Computed values

## Mo2S2SeTe in #8, two-dimensional crystal, 2 ML
MACE-MPA-0+D3(BJ) (machine-learned potential) results
cleaving energy: 0.6 J/m^2

## PuBr3 in Cmcm, sheet, 1 layer
rVV10 results
cleaving energy: 0.3 J/m^2

## PtS2 in P63mc, sheet, 1 layer
rev-vdW-DF2 results
cleaving energy: 0.3 J/m^2

## CuP2BiSe6 in R-3, sheet, 2 layers
PET-OMAD-S+D3(BJ) (machine-learned potential) results
cleaving energy: 0.6 J/m^2

## Ti2Sn3S4Se6 in #8, two-dimensional crystal, 1L nanosheet
rVV10 results
cleaving energy: 0.4 J/m^2

## VSe2 (vanadium diselenide) in #187, two-dimensional crystal, 2 ML
rVV10 results
cleaving energy: 0.5 J/m^2

## TaMo4S10 in Cm, sheet, 1 layer
rVV10 results
cleaving energy: 0.5 J/m^2

## HfVS2Se2 in #12, two-dimensional crystal, 1L nanosheet
rVV10 results
cleaving energy: 0.4 J/m^2

## ScOBr (scandium oxybromide) in #59, two-dimensional crystal, 2 ML
r2SCAN+D3(BJ)-ATM results
cleaving energy: 0.2 J/m^2

## Hf4ZrSTe9 in Cm, sheet, 1 layer
rVV10 results
cleaving energy: 0.4 J/m^2

## CoTeI in #12, two-dimensional crystal, 1L nanosheet
rVV10 results
cleaving energy: 0.4 J/m^2

## NdTe3 (neodymium tritelluride) in #63, two-dimensional crystal, 2 ML
rVV10 results
remark: doubtful
cleaving energy: 0.5 J/m^2